Simulation summary

Q: What does HSE06 give for NaSbO$_4$H$_2$ [C2/c]?
A: The calculated band gap is 4.9 eV.

Q: What does B3LYP give for Bi5GaSi6O21 [P1]?
A: The calculated band gap is 5.1 eV.

Q: What does HSE06 give for Mn2O3 [R-3]?
A: The calculated band gap is 2.1 eV.
In experiments on Mn2O3 (ζ, perovskite, P-1), the band gap is 0.45 eV (direct).

Task: estimate the HSE06 with spin-orbit coupling result for BiTeS [C2/m].
Answer: calculated band gap 0.0 eV

Q: What does HSE06 give for SnSi$_9$ [P2/c]?
A: The calculated band gap is 1.0 eV.

Task: estimate the r2SCAN result for BeZnSiO$_4$ [R3].
Answer: calculated band gap 4.8 eV

Q: What does HSE06 give for Mg$_2$Si$_2$As$_3$P [C2]?
A: The calculated band gap is 1.8 eV.

Q: What does HSE06 give for copper(II) metavanadate [Pbcn]?
A: The calculated band gap is 3.7 eV.

Task: estimate the HSE06 result for Ta$_4$Hf$_3$Ba$_8$O$_{24}$ [Cmmm].
Answer: calculated band gap 4.3 eV

Q: What does r²SCAN0 give for Sr6MgPt7F42 [R-3]?
A: The calculated band gap is 6.2 eV.

Task: estimate the HSE06 result for Pa$_3$PmNd$_2$O$_{12}$ [Fddd] (remark: 4f levels left out).
Answer: calculated band gap 4.4 eV

Task: estimate the HSE06 result for LuHo$_3$Pb$_4$O$_{14}$ [R$\bar{3}$m] (remark: 4f levels left out).
Answer: calculated band gap 2.2 eV